DFT results

Q: What does HSE06 give for interstitial iron within the layer of free-standing single-layer 2H-MoTe2 (remark: such values missed their lab check)?
A: The (0/-) CTL above the VBM is 1.36 eV, the (0/-) CTL below the CBM is 0.21 eV and the defect level ε(0/-1) with respect to the vacuum level is -3.86 eV.

Q: What does r²SCAN on r²SCAN+rVV10 geometries give for the reaction Si-Si + H2O → Si-OH + H-Si of one molecule with one Si-Si bond in amorphous SiOₓ with x = 1.5 (modelled as Si44O66) (at one 2.41 Å bond picked for a low transition state, with the attacked Si bonded to 2 O and 2 Si, and the leaving Si to 4 Si at angles of 97°, 118° and 121° to the bond) (remark: not checked against measurements; the glass is a bond-switching model)?
A: The E(pre-reaction complex) − E(empty glass) − E(free molecule) is 0.12 eV.

Q: What does PBEsol give for Al (space group Fm-3m) (under a constant hydrostatic tension of 2 GPa, in tension along [100], other stresses relaxed, stress and strain counted from the hydrostatic state) (remark: past the first instability in r2SCAN)?
A: The true stress at 20% tensile strain is 9.32 GPa, the true stress at 22.5% tensile strain is 10.0 GPa, the true stress at 25% tensile strain is 10.6 GPa, the true stress at 27.5% tensile strain is 11.0 GPa, the true stress at 30% tensile strain is 11.3 GPa and the true stress at 32.5% tensile strain is 11.4 GPa.

Task: estimate the optB88-vdW//r²SCAN+rVV10 result for the reaction Ru(tmm)(CO)3 → Ru(tmm)(CO)2* + CO* (Ru(tmm)(CO)3 = tricarbonyl(trimethylenemethane)ruthenium) at a full inhibitor layer of trimethylamine (bound by NMe3 → C3H8N* + ½ H2; 3.2 per nm²), less one molecule per cell, on clean (0001) facet of Ru (1.57 nm² cell) (remark: not checked against measurements; the inhibitors move aside, over an unknown barrier; the top may be a constrained point on the way into the layer).
Answer: apparent barrier (transition state vs. separated reactants) -0.04 eV and increase in TS energy caused by the inhibitor, relative to the uninhibited surface, each at its best site 3.11 eV

Task: estimate the r²SCAN ΔSCF on r²SCAN+rVV10 geometries result for a C atom (in C9H17HfN2; bonded to 3 H and N; one of 4 alike) of the adsorbed product of the step O-H* + HfCp(NMe2)3 → O-Hf(C5H5)(NMe2)2* + HNMe2 on silanol-terminated SiO2 (α-cristobalite, (101) face) with 4.9 single ≡Si–OH sites per nm² (coverage 0.61 per nm²) (remark: its lab check passed, but had no case like this; the product may have lower forms).
Answer: C 1s binding energy (referenced to the vacuum level of the adsorbate-free surface, calibrated to one measured line) 291.12 eV

Task: estimate the r²SCAN (VASP) result for Y on Ga's site at the antiphase boundary on (110) in GaSb (space group F-43m) (charge 0, relative to its site in the bulk) (remark: not checked against measurements).
Answer: site energy at 1.0 Å from the fault center with 1 Ga and 3 Sb neighbors 0.613 eV, segregation energy at a site with 4 antimony neighbours, 3.3 Å from the fault centre -0.057 eV and segregation energy at a site with 4 antimony neighbours, 5.4 Å from the fault centre -0.002 eV

Q: What does RPBE//rev-vdW-DF2 give for CH3CH* → CH2CH* + H* on the N-terminated ε-TaN(10-11) surface (remark: the barrier may be too low, as DFT didn't follow the whole path)?
A: The Ea from the adsorbed reactant is 0.73 eV.

Q: What does r²SCAN+rVV10 give for a single Si adatom on bare C54-TiSi2(001) (remark: this method missed its lab check on barriers; the thin slab distorts; the surface is metastable, as it has a lower form)?
A: The ΔE_hop, easy direction is 1.089 eV and the hopping diffusion barrier along the second easiest direction is 1.270 eV.

Q: What does rev-vdW-DF2//r²SCAN+rVV10 give for the removal of one surface atom as W(g) on W(110) + 7.1 Cl/nm² (adsorbed on the bare surface) (0.85 nm² cell) (remark: not checked against measurements; an upper bound)?
A: The energy required for removal at the least strongly held site found, any ligands being taken from the surface is 9.35 eV.

Task: estimate the r2SCAN result for w-GaN:Sc with Sc at 41.7% of cation sites ((0001) film at +3% biaxial strain, one quasi-random Ga28Sc20N48 cell) (remark: the same calculation in HSE06 missed its lab check).
Answer: calculated band gap (counting any defect levels) 2.53 eV

Q: What does r²SCAN+rVV10 give for monoclinic (P21/c) ZrO2 with La on 6.25% of the cation sites and compensating vacancies on 1.56% of the O sites (clamped to the polar phase's (111) plane at +1% biaxial strain, in its own lowest orientation, one quasi-random Zr30La2O63 cell)?
A: The mean atomic charge of La from Bader analysis is 2.13 e, the mean atomic charge of Zr from Bader analysis is 2.67 e and the mean atomic charge of O from Bader analysis is -1.34 e.

Task: estimate the PBEsol result for anatase TiO2 ((112) film at 0% biaxial strain, space group I41/amd, the ideal anatase cell's axes a ≤ b) (remark: not checked against measurements).
Answer: unit cell parameter a 3.770 angstrom, cell length b 3.770 angstrom, cell length c 9.553 angstrom and formula-unit volume 33.94 Å³